Crystal  Symmetry  System  Theory  Remark  Result  observed
Ga₇NAs₆  No. 119  -  r2SCAN meta-GGA  -  effective mass of electrons 0.05 m0  -
nickel oxide  No. 166  under uniaxial strain of -3% in the [1-100] direction, other dimensions fixed  r2SCAN meta-GGA  -  magnetic moment per atom 0.00 μB/atom  -
L21 Co₂FeAl  -  biaxial ε_∥ = -2%, (001) plane  SevenNet-0 (machine-learned potential)  -  strain energy per atom 4.179 meV/atom; average of the two in-plane principal stresses (tension taken as positive) -2.787 GPa  -
AgTlGeF6  P312  -  r2SCAN meta-GGA  -  heat of formation -2.23 eV per atom  -
α-tantalum  -  +1.2% strain applied along the [111] axis  MS-PBEl  -  calculated VBM–CBM gap 0.00 eV  unstrained Ta (Im-3m): band gap 0 eV (a metal, no gap)
PdAuIn2  P4/mmm  at 15 GPa  r2SCAN meta-GGA  -  a 3.224 angstrom; unit cell dimension c 6.485 angstrom; ρ 13.13 g/cm³; average nearest-neighbour interatomic distance 2.777 angstrom; shortest Pd nearest-neighbour distance 2.756 angstrom; d_max from Pd to its first coordination shell 2.756 angstrom  -
Ba2ScSbO6  Fm-3m  -  GAM  -  heat of formation -2.39 eV per atom  -
SrCa₅P₃At₃  No. 8  pressure: 4.5 GPa  r2SCAN meta-GGA  -  calculated minimum direct band gap 2.071 eV  -
Pd2CuAgSn8  I4/mmm  -  rev-vdW-DF2  -  volume 24.8 Å^3/atom  -
Cs2PdSe2  Immm  on the lattice of Cs2PdS2  GGA-PBEsol  without LO-TO splitting  highest optical phonon frequency at Γ 260 1/cm  -
SrAu₂AgZn₂  No. 164  -  MACE-MPA-0 (machine-learned potential)  -  minimum optical phonon frequency ω_min at the Γ point (imaginary modes negative) 49.44 1/cm  -
rutile titanium dioxide  -  under +1.8% shear between [110] and [001]  DFT-LDA  -  average electronic part of the relative permittivity 8.101; long-wavelength index of refraction (isotropic average) 2.846  unstrained TiO2 (rutile, P42/mnm): electronic permittivity 7, refractive index 2.62 (smaller of the two principal indices)
hafnium germanate  No. 141  -  r2SCAN meta-GGA  -  heat of formation -2.88 eV per atom  -
SnCSi  No. 44  biaxial ε_∥ = -1.2%, (001) plane  r2SCAN meta-GGA  -  minimum optical phonon frequency ω_min at the Γ point (imaginary modes negative) 89.84 1/cm  -
BaAu₂SnS₄  No. 23  -  r2SCAN meta-GGA  -  harmonic mean of the directional hole effective masses 0.604 m0  -
Al₄P₂AsSb  No. 156  -  GFN1-xTB (tight binding)  -  bulk modulus B_0 70 GPa  -